{"compound": "substitutional indium (In_Al) near the interface in an amorphous Al2O3-on-In3GaZn2O8 stack, both layers amorphous", "system": "z = 2.0 Å into a-Al2O3 (z = 0 at interface 2), bonding neighbors: 4 O", "method": "r²SCAN", "remark": "one site in one model; shallow levels aren't counted", "stable charge state across the a-In3GaZn2O8 band gap [e]": 0.00}